In4NP2As in I-42m, #121 by PET-OMat-S (machine-learned potential) (remark: doubtful: a label or description may not fit the structure that was computed) => energy relative to the Pmm2 order with 29% unlike pairs -21.83 meV/atom